DFT results

According to PBEsol, BiSO (space group I4/mmm) has a G_Hill of 17.95 GPa, a polycrystalline Young's modulus (Hill) of 50.12 GPa, a single-crystal elastic constant C11 of 147.5 GPa, a single-crystal elastic constant C12 of 87.00 GPa and a single-crystal elastic constant C13 of 39.85 GPa.

According to EAM (force field), MgAg₃ (space group Pmmn) has a G_Hill of 21.01 GPa, a polycrystalline Young's modulus (Hill) of 58.28 GPa, a Poisson's ratio ν_H in the Hill approximation of 0.387, a v_L (polycrystal) of 3.793 km/s, a v_t (polycrystal) of 1.630 km/s and a Debye temperature (elastic) of 208.2 K.

At the r2SCAN level, NpN (space group P6₃/mmc) (remark: doubtful) shows a G_Hill of 42.83 GPa, a polycrystalline Young's modulus (Hill) of 116.1 GPa, an E − E_rocksalt of 304.1 meV/atom, a Poisson's ratio ν_H in the Hill approximation of 0.356, a v_L (polycrystal) of 3.797 km/s and a v_t (polycrystal) of 1.797 km/s.

According to SevenNet-l3i5 (machine-learned potential), Mn₄FePd₃ (space group Pmmm) has a G_Hill of 37.95 GPa, a polycrystalline Young's modulus (Hill) of 105.5 GPa, a Poisson's ratio ν_H in the Hill approximation of 0.390, a v_L (polycrystal) of 4.955 km/s, a v_t (polycrystal) of 2.104 km/s and a Debye temperature (elastic) of 291.1 K.

At the PET-OMat-S (machine-learned potential) level, CaIr₂Pb₇ (space group I4/mmm) (on the lattice of CaIr2In7) shows a G_Hill of 23.34 GPa, a polycrystalline Young's modulus (Hill) of 65.43 GPa, a single-crystal elastic constant C11 of 139.3 GPa, a single-crystal elastic constant C12 of 107.8 GPa, a single-crystal elastic constant C13 of 95.81 GPa and a single-crystal elastic constant C33 of 127.9 GPa.

According to HSE06, Ti2Sn (space group P63/mmc) has a G_Hill of 73.47 GPa, a polycrystalline Young's modulus (Hill) of 185.2 GPa, a single-crystal elastic constant C11 of 240.8 GPa, a single-crystal elastic constant C12 of 105.7 GPa, a single-crystal elastic constant C13 of 47.19 GPa and a single-crystal elastic constant C33 of 279.7 GPa.

According to BEEF-vdW, double perovskite Sr₂AlNbO₆ has a G_Hill of 103.8 GPa, a polycrystalline Young's modulus (Hill) of 256.9 GPa, a single-crystal elastic constant C11 of 276.5 GPa, a single-crystal elastic constant C12 of 106.4 GPa and a single-crystal elastic constant C44 of 118.6 GPa.

According to SevenNet-0 (machine-learned potential), SrFe₂Se₄ (space group I4/m) has a G_Hill of 7.92 GPa, a polycrystalline Young's modulus (Hill) of 20.40 GPa, a single-crystal elastic constant C11 of 31.93 GPa, a single-crystal elastic constant C12 of 19.85 GPa, a single-crystal elastic constant C13 of 0.04 GPa and a single-crystal elastic constant C33 of 41.50 GPa.

According to PET-OMat-S (machine-learned potential), KInS₂ (space group Pna2₁) has a G_Hill of 11.74 GPa, a polycrystalline Young's modulus (Hill) of 29.78 GPa, a Poisson's ratio ν_H in the Hill approximation of 0.269, a v_L (polycrystal) of 3.497 km/s, a v_t (polycrystal) of 1.967 km/s and a Debye temperature (elastic) of 210.1 K.

According to PET-OMat-S (machine-learned potential), Ta₂W₃Ti₂ (space group R3̄m) (on the lattice of Ta2W3Mo2) has a G_Hill of 34.48 GPa, a polycrystalline Young's modulus (Hill) of 97.84 GPa, a single-crystal elastic constant C11 of 246.6 GPa, a single-crystal elastic constant C12 of 176.2 GPa, a single-crystal elastic constant C13 of 179.2 GPa and a single-crystal elastic constant C33 of 248.0 GPa.

At the r2SCAN level, Cs3Cu2I (space group P4/mmm) (on the lattice of Cs3Au2I) shows a G_Hill of 6.94 GPa, a polycrystalline Young's modulus (Hill) of 17.22 GPa, a single-crystal elastic constant C11 of 20.98 GPa, a single-crystal elastic constant C12 of 6.29 GPa and a single-crystal elastic constant C13 of 6.89 GPa.

At the r2SCAN level, Ta₄Cr₂C₃ (space group P3m1) shows a G_Hill of 139.4 GPa, a polycrystalline Young's modulus (Hill) of 354.9 GPa, a single-crystal elastic constant C11 of 496.1 GPa, a single-crystal elastic constant C12 of 149.1 GPa, a single-crystal elastic constant C13 of 141.6 GPa and a single-crystal elastic constant C33 of 489.0 GPa.

At the MACE-MPA-0 (machine-learned potential) level, Rb5CuAs2 (space group R-3m) shows a G_Hill of 4.62 GPa, a polycrystalline Young's modulus (Hill) of 12.58 GPa, a single-crystal elastic constant C11 of 27.16 GPa, a single-crystal elastic constant C12 of 12.03 GPa, a single-crystal elastic constant C13 of 5.13 GPa and a single-crystal elastic constant C33 of 37.43 GPa.

At the PET-OMat-S (machine-learned potential) level, FeCoPd₄Si₁₀ (space group C2/m) shows a G_Hill of 25.29 GPa, a polycrystalline Young's modulus (Hill) of 71.63 GPa, a Poisson's ratio ν_H in the Hill approximation of 0.416, a v_L (polycrystal) of 5.261 km/s, a v_t (polycrystal) of 1.995 km/s and a Debye temperature (elastic) of 283.6 K.

At the PET-OMat-S (machine-learned potential) level, K2LiMnH6 (space group P-3m1) shows a G_Hill of 10.42 GPa, a polycrystalline Young's modulus (Hill) of 25.27 GPa, a single-crystal elastic constant C11 of 38.89 GPa, a single-crystal elastic constant C12 of 7.22 GPa, a single-crystal elastic constant C13 of -4.71 GPa and a single-crystal elastic constant C33 of 58.60 GPa.

According to MACE-MPA-0 (machine-learned potential), Na2Li2HfS2O2 (space group C2/m) has a G_Hill of 22.46 GPa, a polycrystalline Young's modulus (Hill) of 58.07 GPa, a Poisson's ratio ν_H in the Hill approximation of 0.293, a v_L (polycrystal) of 4.346 km/s, a v_t (polycrystal) of 2.352 km/s and a Debye temperature (elastic) of 315.4 K.

At the PET-OMAD-S+D3(BJ) (machine-learned potential) level, C₁₀H₆N₂Se₂ (space group P1̄) shows a G_Hill of 4.79 GPa, a polycrystalline Young's modulus (Hill) of 12.86 GPa and a Poisson's ratio ν_H in the Hill approximation of 0.342.

According to LDA, RbAgSiF₆ (space group P312) has a G_Hill of 6.38 GPa, a polycrystalline Young's modulus (Hill) of 18.05 GPa, a single-crystal elastic constant C11 of 72.48 GPa, a single-crystal elastic constant C12 of 67.21 GPa and a single-crystal elastic constant C13 of 25.52 GPa.

According to rigid-ion Morse (force field), ordered Ba₀.₅Ca₀.₅O (space group P4/mmm) has a G_Hill of 38.38 GPa, a polycrystalline Young's modulus (Hill) of 97.63 GPa, a single-crystal elastic constant C11 of 119.7 GPa, a single-crystal elastic constant C12 of 69.01 GPa, a single-crystal elastic constant C13 of 25.35 GPa and a single-crystal elastic constant C33 of 163.5 GPa.

At the PET-OMat-S (machine-learned potential) level, Fe4Co3Ni (space group Pmmm) shows a G_Hill of 46.47 GPa, a polycrystalline Young's modulus (Hill) of 127.7 GPa, a Poisson's ratio ν_H in the Hill approximation of 0.374, a v_L (polycrystal) of 5.277 km/s, a v_t (polycrystal) of 2.366 km/s and a Debye temperature (elastic) of 352.3 K.

According to MACE-MPA-0 (machine-learned potential), HfNiGe (space group P4/nmm) has a G_Hill of 68.81 GPa, a polycrystalline Young's modulus (Hill) of 178.8 GPa, a single-crystal elastic constant C11 of 220.5 GPa, a single-crystal elastic constant C12 of 88.53 GPa, a single-crystal elastic constant C13 of 125.2 GPa and a single-crystal elastic constant C33 of 224.0 GPa.

According to PET-MAD-S 1.6 (machine-learned potential), Y₄TiN₅ (space group I4/m) has a G_Hill of 127.5 GPa, a polycrystalline Young's modulus (Hill) of 303.1 GPa, a single-crystal elastic constant C11 of 337.9 GPa, a single-crystal elastic constant C12 of 81.36 GPa, a single-crystal elastic constant C13 of 73.56 GPa and a single-crystal elastic constant C33 of 324.9 GPa.

At the PBEsol level, LuS₂ (space group C2/m) shows a G_Hill of 35.37 GPa, a polycrystalline Young's modulus (Hill) of 92.52 GPa, a Poisson's ratio ν_H in the Hill approximation of 0.308, a v_L (polycrystal) of 4.484 km/s and a v_t (polycrystal) of 2.363 km/s.

At the PET-OMat-S (machine-learned potential) level, Pd₂CuAuZn (space group Cmcm) shows a G_Hill of 39.57 GPa, a polycrystalline Young's modulus (Hill) of 108.6 GPa, a Poisson's ratio ν_H in the Hill approximation of 0.372, a v_L (polycrystal) of 4.025 km/s, a v_t (polycrystal) of 1.814 km/s and a Debye temperature (elastic) of 247.7 K.

At the PET-OMat-S (machine-learned potential) level, VTiTaO₆ (space group P4₂nm) shows a G_Hill of 76.54 GPa, a polycrystalline Young's modulus (Hill) of 204.7 GPa, a single-crystal elastic constant C11 of 266.1 GPa, a single-crystal elastic constant C12 of 184.2 GPa, a single-crystal elastic constant C13 of 148.4 GPa and a single-crystal elastic constant C33 of 406.9 GPa.

According to PET-OMat-S (machine-learned potential), Fe₉Al₂Ge (space group P3̄m1) has a G_Hill of 55.72 GPa, a polycrystalline Young's modulus (Hill) of 146.9 GPa, a single-crystal elastic constant C11 of 253.9 GPa, a single-crystal elastic constant C12 of 90.70 GPa, a single-crystal elastic constant C13 of 59.37 GPa and a single-crystal elastic constant C33 of 286.9 GPa.

According to PET-MAD-S 1.6 (machine-learned potential), GeSn₆C (space group Amm2) has a G_Hill of 19.00 GPa, a polycrystalline Young's modulus (Hill) of 50.62 GPa, a Poisson's ratio ν_H in the Hill approximation of 0.332, a H_V (empirical estimate) of 2.869 GPa, a v_L (polycrystal) of 3.584 km/s and a v_t (polycrystal) of 1.797 km/s.

At the PBEsol level, MgLu2SiO6 (space group R-3) shows a G_Hill of 74.39 GPa, a polycrystalline Young's modulus (Hill) of 192.9 GPa, a single-crystal elastic constant C11 of 321.1 GPa, a single-crystal elastic constant C12 of 127.7 GPa and a single-crystal elastic constant C13 of 57.99 GPa.

At the SevenNet-0 (machine-learned potential) level, ZrNi₂Cu (space group I4/mmm) shows a G_Hill of 30.28 GPa, a polycrystalline Young's modulus (Hill) of 85.32 GPa, a single-crystal elastic constant C11 of 180.3 GPa, a single-crystal elastic constant C12 of 147.4 GPa, a single-crystal elastic constant C13 of 135.5 GPa and a single-crystal elastic constant C33 of 210.1 GPa.

According to SevenNet-0 (machine-learned potential), Ga₃Al₂P₄As (space group R3m) has a G_Hill of 30.35 GPa, a polycrystalline Young's modulus (Hill) of 80.24 GPa, a single-crystal elastic constant C11 of 118.4 GPa, a single-crystal elastic constant C12 of 54.89 GPa, a single-crystal elastic constant C13 of 50.17 GPa and a single-crystal elastic constant C33 of 128.5 GPa.

According to PET-OMAD-S (machine-learned potential), RbKHgSb (space group P3̄m1) has a G_Hill of 6.70 GPa, a polycrystalline Young's modulus (Hill) of 17.51 GPa, a relative total energy (P6̄m2 phase taken as zero) of -4.60 meV/atom, a Poisson's ratio ν_H in the Hill approximation of 0.308, a v_L (polycrystal) of 2.172 km/s and a v_t (polycrystal) of 1.145 km/s.

At the EAM (force field) level, Co3PdNi2 (space group P2/m) shows a G_Hill of 60.13 GPa, a polycrystalline Young's modulus (Hill) of 161.5 GPa, a Poisson's ratio ν_H in the Hill approximation of 0.343, a v_L (polycrystal) of 5.178 km/s, a v_t (polycrystal) of 2.531 km/s and a Debye temperature (elastic) of 371.7 K.